First-principles data

Tb4N2Te3 in Pnna was studied in HSE06 (remark: 4f levels left out), where its calculated min. direct gap equals 2.26 eV, its calculated electronic band gap E_g with SOC included equals 2.03 eV and its calculated min. direct gap (incl. SOC) equals 2.17 eV.
Within HSE06, BaTi4O6 in Pmm2 is found to have a calculated min. direct gap of 0.63 eV.
Within HSE06, ZrHgTlF7 in Cmcm is found to have a calculated min. direct gap of 5.50 eV, a calculated electronic band gap E_g with SOC included of 5.39 eV and a calculated min. direct gap (incl. SOC) of 5.48 eV.
Within HSE06, RuCoBi2O8 in Cmmm is found to have a calculated min. direct gap of 0.99 eV.